Computed values

According to PBEsol ΔSCF on r2SCAN+rVV10 geometries, an F atom (in CF; bonded to C) of reacted CF2 (split into CHFO (with OH from the slab, on Zr) and F (on Zr)) on OH-terminated m-ZrO<sub>2</sub>(-111) (4.5 bridging OH nm⁻²) (θ = 0.75 nm⁻²) (remark: not checked against measurements; other products may be lower; less sure, as electrons probably drifted into a level that the hole pulls down) has a core-level F 1s binding-energy shift (relative to F bonded to C in gaseous CF2) of -2.18 eV.
According to HSE06 (partly with r2SCAN force constants) + T-matrix, a Ta atom occupying an In lattice site (Ta<sub>In</sub>) in wurtzite InN (net charge +2 e) (remark: not checked against measurements; the defect's scattering is probably a little low; a charged defect's resonance can depend on the cell's size; from a small supercell, whose images affect the defect strongly) has a lowest resonant phonon-scattering frequency (sharp or broad, from the scattering phase shifts) of 5.6 THz.
According to LAK on r2SCAN geometries, a metal with a share of the trapped electrons at an O vacancy holding one H (charge -1; with two electrons trapped on metals) in amorphous In-Zn oxide (In:Zn = 1:5) (remark: such values missed their lab check, which had only other elements; a learned potential made the glass; most sites may ionize in a larger cell; some sites include a lasting rearrangement of the glass; most sites are probably less stable than at charge +1) has a size of the quadrupole coupling C_Q of ¹¹⁵In (mean over 10 sites where that is In) of 297 MHz, a size of the quadrupole coupling C_Q of ¹¹⁵In (lowest of 10 sites where that is In) of 132 MHz, a size of the quadrupole coupling C_Q of ¹¹⁵In (highest of 10 sites where that is In) of 465 MHz and a scatter (1σ) of the size of the quadrupole coupling C_Q of ¹¹⁵In (over 10 sites where that is In) of 102 MHz.
At the ωB97M-V//ωB97X-D3(BJ) level, the gas-phase formation of TaH<sub>2</sub>Br<sub>3</sub> and HBr from TaHBr<sub>4</sub> and H<sub>2</sub> by protonolysis shows a Eckart tunneling factor at the highest transition state (100 °C) of 1.1, a Eckart tunneling factor at the highest transition state (200 °C) of 1, a Eckart tunneling factor at the highest transition state (300 °C) of 1 and a Eckart tunneling factor at the highest transition state (400 °C) of 1.
At the LAK on r2SCAN geometries level, an O atom (bonded to 3 In; to 4 In without the defect; 1.98 Å from the defect) at an O vacancy (charge +2; the missing O was bonded to 3 In and 1 Ga; nearest metals In at 2.0 Å, In at 2.0 Å, Ga at 2.2 Å, In at 2.6 Å and Ga at 3.7 Å) in non-crystalline In-Ga oxide of metal composition In:Ga = 3:1 (remark: such values missed their lab check; a learned potential made the glass) shows a quadrupole coupling C_Q of ¹⁷O of 4.29 MHz.
According to DD-PBE0 on HSE06 geometries, a Tc atom occupying an In lattice site (Tc<sub>In</sub>) in bixbyite In<sub>2</sub>O<sub>3</sub> [Ia-3, no. 206] (charge +2, spin 1, on the In site with 6 O at a mean 2.19 Å, about C2 symmetry, nucleus: Tc with 6 O at 1.90 to 2.13 Å, part of the defect and with the most spin) (remark: transition-metal guests' couplings missed their lab check; the orbital term is left out, and may be large) has an isotropic ⁹⁹Tc hyperfine coupling a of -327 MHz and an axial ⁹⁹Tc hyperfine coupling b (A∥ = a + 2b) of 44.2 MHz.
According to ωB97M-V//r2SCAN+rVV10, the reaction Y* + 3 F* + 2 SiI4(g) → Y vacancy + YFI2(g) + 2 SiFI3(g) at a top Y atom (originally bonded to 8 F) on (010) YF<sub>3</sub> (lateral cell area of 1.66 nm²) (remark: r2SCAN+rVV10 missed its lab check on which materials etch) has an overall reaction energy per atom removed of 5.63 eV.
According to LAK ΔSCF on r2SCAN geometries, an In atom (with a share of the trapped electrons; neighbours O at 2.15, 2.18, 2.23 and 2.27 Å; nearest metal In at 2.77 Å; 3.96 Å from the defect) at interstitial H (charge -1; as a hydroxyl; nearest metals Ga at 2.4 Å, In at 2.5 Å, In at 2.6 Å, Ga at 2.6 Å and Ga at 2.8 Å) in non-crystalline In-Ga oxide of metal composition In:Ga = 1:1 (remark: not checked against measurements; a learned potential made the glass; it may ionize in a larger cell; metals trap two of the electrons, and in HSE06 such forms are almost never as stable as charge +1; includes a lasting rearrangement of the glass; without the cell's charged background, about 0.2 eV higher per unit of positive charge) has a core-level In 3d binding-energy shift (relative to its element's mean in the defect-free film) of -0.57 eV.
At the r2SCAN+rVV10 level, the ligand transfer F* + SiH4 → H* + SiH3F, which hands H to a top Ga atom (originally bonded to 3 F and 2 O) on fluorinated β-phase Ga<sub>2</sub>O<sub>3</sub>(010) with 11.6 F per square nanometre (lateral cell area of 1.37 nm²) (remark: the surface is metastable, as it has a lower form) shows a length of the new H-Ga bond in the product of 1.52 Å.
At the r2SCAN with half a core hole level, an O atom (neighbours Ga at 1.83 Å (which has 4 O), Ga at 1.88 Å (4 O), Zn at 2.03 Å (4 O)) in amorphous oxide with a metal composition of In:Ga:Zn = 1:3:2 (non-defective cell, melt-quench realization 6, spectrum broadened by 1 eV, photon energies calibrated using the experimental ZnO peak) (remark: such values missed their lab check; a learned potential made the glass) shows an onset of the O K-edge absorption (where the cross-section reaches 0.25 Mb) of 533.01 eV, a centroid of the O K-edge absorption (over 528 to 548 eV) of 538.96 eV, a peak energy of the O K-edge absorption (1st of 2 peaks) of 535.0 eV and a peak energy of the O K-edge absorption (2nd of 2 peaks) of 537.5 eV.
At the r2SCAN on HSE06 geometries level, the S-N pair (S<sub>C</sub>–N<sub>C</sub>) in C [Fd-3m, no. 227] (charge +2, spin 1/2, about C3v symmetry, nucleus: C with 3 C at 1.52 to 1.53 Å and 1 S at 1.68 Å, 2.95 Å from the atom with the most spin, mean of 3 alike) (remark: in a test radical the isotropic part was over 25% off the all-electron value) shows an isotropic ¹³C hyperfine coupling a of -6.88 MHz and an axial ¹³C hyperfine coupling b (A∥ = a + 2b) of 1.52 MHz.
At the GGA-PBEsol level, a 2-atom Sn cluster on bare TiC(100) (lowest form found, unreacted with the surface) (remark: the same calculation in r2SCAN+rVV10 missed its lab check; the program warned about an electronic state) shows a binding energy per atom against free atoms (positive if bound) of 3.68 eV.
At the G0W0@ωB97X-D3(BJ)//ωB97X-D3(BJ) level, gaseous GaH3(thf) (name: trihydrido(tetrahydrofuran)gallium) (remark: not checked against measurements) shows a binding energy of occupied level 14 (counted from the highest, with levels of like energy grouped) of 24.7 eV, a binding energy of occupied level 15 (counted from the highest, with levels of like energy grouped) of 24.9 eV, a binding energy of occupied level 16 (counted from the highest, with levels of like energy grouped) of 25.7 eV and a binding energy of occupied level 17 (counted from the highest, with levels of like energy grouped) of 33.1 eV.
According to harmonic transition-state theory on r2SCAN+rVV10//rev-vdW-DF2, SiH<sub>2</sub>I* → SiHI* + H* on the Sc/Si-terminated ScSi(010) surface (lattice constants c < a < b) (remark: the same calculation in rev-vdW-DF2 missed its lab check on barriers; a bond is so stretched that an adsorbate may be little more than its pieces; the barrier may be far too high, as the path may not begin at the reactant's lowest pose; only an estimate, as no saddle converged; a reactant or product has no intact minimum) has a log10 of the forward rate constant in s⁻¹ (200 °C) of 10.0, a log10 of the forward rate constant in s⁻¹ (300 °C) of 10.5 and a log10 of the forward rate constant in s⁻¹ (400 °C) of 10.9.
At the LDA level, polar o-phase HfO<sub>2</sub> (Pca2_1) doped with Ca on 3.12% of cation sites, with 1.56% of the O sites vacant for charge compensation and a further 3.12% vacant uncompensated (fully relaxed, one Hf<sub>31</sub>CaO<sub>61</sub> SQS, uniform shift-across (SA) switching path through Pbcm, O passing through the cation planes) (remark: the same calculation in r2SCAN+rVV10 missed its lab check; real films switch at far lower fields) shows an intrinsic coercive field from the path's steepest slope (forward) of 18.4 MV/cm and an intrinsic coercive field from the path's steepest slope (backward) of 17.1 MV/cm.
At the HSE level, Al on Sc's site next to a vacancy of O in cubic Sc2O3 [Ia-3] (in its lowest form at each charge) (remark: the supercell may bias an open shell's anisotropy; not checked against measurements) shows a transition level above the valence band top at a hydrostatic volume change of -1.5% (+1/0) of 4.388 eV, a transition level above the valence band top at a hydrostatic volume change of +1.5% (+1/0) of 4.406 eV, a transition level above the valence band top at -2% biaxial strain in the (001) plane in the most favourable orientation (+1/0) of 4.327 eV, a transition level above the valence band top at +2% biaxial strain in the (001) plane in the most favourable orientation (+1/0) of 4.342 eV, a transition level above the valence band top at -1% strain under uniaxial stress along [110] in the most favourable orientation (+1/0) of 4.391 eV and a transition level above the valence band top at +1% strain under uniaxial stress along [110] in the most favourable orientation (+1/0) of 4.388 eV.
According to r2SCAN on HSE06 geometries, an Ag atom occupying an Al lattice site (Ag<sub>Al</sub>) in alpha-Al<sub>2</sub>O<sub>3</sub> (charge +1, spin 1/2, about C1 symmetry, nucleus: Ag with 6 O at 1.96 to 2.12 Å, part of the defect and with the most spin) (remark: transition-metal guests' couplings missed their lab check; the orbital term is left out, and may be large) has an axial ¹⁰⁷Ag hyperfine coupling b (A∥ = a + 2b) of -23.2 MHz.
According to r²SCAN, an O atom (bonded to 1 In and 3 Ga; 3.47 Å from the defect) at interstitial H (charge +1; as a hydroxyl; nearest metals Ga at 2.4 Å, In at 2.6 Å, In at 2.7 Å, Zn at 2.8 Å and In at 3.0 Å) in amorphous oxide with a metal composition of In:Ga:Zn = 3:1:1 (remark: such values missed their lab check; a learned potential made the glass) has a quadrupole coupling C_Q of ¹⁷O of -2.85 MHz and a field-gradient asymmetry η of 0.67.
At the ωB97X-D3(BJ) level, the gas-phase protolysis Ir(CH2CHCHCH2)Cp + HCl → Ir(CH2CHCHCH2)Cl + CpH shows a Ir-Cl distance (new bond in the first product) of 2.23 Å, a Ir-Cl Mayer bond order (new bond in the first product) of 0.97, a Hirshfeld charge on the Ir in the first product of 0.16 e, a H-C distance (new bond in the second product) of 1.11 Å and a H-C Mayer bond order (new bond in the second product) of 0.92.
According to LDA on rescaled PBEsol geometries, the step running along the [011] direction on the (100) facet of Pt [Fm-3m, no. 225] (vicinal model: unreconstructed (11 -1 1), single-height steps, terrace width = 15.2 Å) (remark: the same calculation in r2SCAN+rVV10 missed its lab check; not converged with the slab's thickness or the k-mesh) has a step formation energy per period of 49 meV and a step formation energy per length of 17.6 meV/Å.
According to PBEsol on rescaled r2SCAN geometries, N bound to the Nb vacancy in CNb [Fm-3m, no. 225] (N adjacent to 5 Nb, host C shifted off the regular sites, incl. vacancy formation, μ_N from N<sub>2</sub>(g), μ_Nb from pure Nb) (remark: not checked against measurements; the defect's cell may have distorted, which slightly raises its energy) has a solution energy (without zero-point energy) of 4.47 eV and a solution energy (with zero-point energy from r2SCAN) of 4.48 eV.
According to r2SCAN molecular dynamics, the indium recoil atom in InP [F-43m, no. 216] (E<sub>PKA</sub> = 11.9 eV, single run, coordination 4 P, 144-atom box, 0 K, recoil angle ≈3° to [111] and 3° to a PKA-to-neighbor bond vector, impact parameter b = 0.1 Å for P 2.5 Å ahead) has a potential energy over the perfect crystal's (at 7.73 fs) of 0.71 eV, a potential energy over the perfect crystal's (at 10.33 fs) of 1.34 eV, a potential energy over the perfect crystal's (at 15.84 fs) of 2.99 eV, a potential energy over the perfect crystal's (at 22.27 fs) of 3.59 eV, a potential energy over the perfect crystal's (at 32.81 fs) of 3.11 eV and a potential energy over the perfect crystal's (at 50.43 fs) of 5.53 eV.
At the HSE level, C_O near the a-SiO<sub>2</sub>/a-InGaZnO<sub>4</sub> interface (6.4 Å deep in a-InGaZnO<sub>4</sub>, measured from interface 2) (remark: one site in one model; one charge is only metastable; includes a wider rearrangement of the stack; an unsure charge correction; this method missed its lab check) shows a transition level above valence band of amorphous InGaZnO4 (+4/+3) of 3.89 eV.
At the r2SCAN+rVV10//rev-vdW-DF2 level, the reaction RhCp(CO)2* → RhCp(CO)* + CO* on Rh(211) (remark: the same calculation in rev-vdW-DF2 missed its lab check; the path may not begin at the reactant's pose; it probably has a faster way to split; the slab's lower magnetic state isn't used) shows an energy of the transition state relative to the gas-phase reactant of -5.20 eV.